Compound; Space group; Theory; Formation energy [eV/atom]; measured
Li₆Nd(BO₃)₃; P2₁/c, No. 14; r2SCAN; -2.64; -
indium chromium telluride (InCrTe₃); R3c, No. 161; r2SCAN+rVV10; -0.35; -
BaSn5; P6/mmm; r2SCAN; -0.28; -
TiGeSb; P4/nmm; r2SCAN; -0.45; -
radium nickel palladium hydride (Ra₂NiPdH₆); I4mm, No. 107; r2SCAN; -0.44; -
sodium aluminium diphosphate; P2₁/c, No. 14; r2SCAN+rVV10; -2.71; -
CuHS; P4/nmm, No. 129; r2SCAN+D4; -0.13; -
La₂GeBr₂; R-3m, No. 166; HSE06+D3; -1.69; -
Li9Sr2Cu2N5; Cmmm; r2SCAN; -0.48; -
iron ruthenium germanide (Fe₃Ru₄Ge); Im-3m, No. 229; r2SCAN; -0.09; -
cesium hexachloroprotactinate(IV); Fm-3m, No. 225; r2SCAN+rVV10; -2.42; -
GaOBr; Pmmn; r2SCAN+rVV10; -1.54; -
Zr₂NS₂Cl; P-3m1, No. 164; r2SCAN+rVV10; -1.99; -
calcium metaphosphate; C2/m, No. 12; r2SCAN; -2.62; CaP2O6 (amorphous): formation enthalpy -587 kcal/mol (298 K)
LiAl3; P4/mmm; r2SCAN; -0.05; -
intermetallic LiScAl₂; Fm-3m, No. 225; r2SCAN; -0.26; -
titanium palladium iodide (Ti₆PdI); Pm-3, No. 200; PBE; -0.13; -
paralaurionite (lead hydroxychloride); -; rev-vdW-DF2; -1.24; Pb(OH)Cl (laurionite, Pnma): formation enthalpy -110.1 kcal/mol
LiSi2N3; Cmc21; r2SCAN+rVV10; -1.37; -
lanthanum hydride (La₂H₅); P4/mmm, No. 123; r2SCAN+rVV10; -0.73; -
intermetallic Y₂Cu₂Cd; P4/mbm, No. 127; r2SCAN; -0.31; -
NH₄(Cl₂)Cl; P4/nmm, No. 129; optB86b-vdW; -0.54; -
intermetallic W₄Mo; I4/m, No. 87; r2SCAN; 0.00; -
intermetallic Y₂Re₃Ir; P6₃/mmc, No. 194; r2SCAN; -0.43; -
Ti₃O₃N₂; Cmcm, No. 63; r2SCAN; -2.60; -
Hg2AsOF5; Pm; r2SCAN+D4; -1.79; -
sodium yttrium mercury sulfide (NaYHgS₃); P2₁/m, No. 11; r2SCAN+rVV10; -1.46; -
strontium phosphide (Sr₂P); P-3m1, No. 164; r2SCAN; -1.01; -
lead tetrachloride; C2/c, No. 15; r2SCAN+rVV10; -0.85; -
BiCuHgSe3; Pc; r2SCAN+rVV10; -0.27; -
strontium molybdate; P4/nbm, No. 125; r2SCAN+rVV10; -2.76; SrMoO4 (I41/a): formation enthalpy -1544 kJ/mol
DySBr; Pmmn, No. 59; r2SCAN+D4; -2.31; -